surface reaction SiH_ad → H_ad + Si_ad on Mo(110) in the presence of 10.7 preadsorbed O per nm², simulation cell of 1.12 nm² in the surface plane
functional: RPBE//rev-vdW-DF2
remark: the layer rearranges into a lower form than its reference; the layer has a lower arrangement that the search missed; the barrier may be far too high, as the path may not begin at the reactant's lowest pose; the layer rearranges into a higher form than its reference, and a lower one may exist; the saddle is mainly another motion than the bond's breaking
reverse activation barrier from the separately adsorbed products: 0.40 eV